Computed values

crystal, symmetry, case, functional, net spin moment of the cell [μB], largest spin moment on one atom [μB]
fergusonite yttrium orthoniobate, C2/c, "substitutional Li impurity at the Nb site, site fraction 1/8", PBEsol, 0.000, 0.669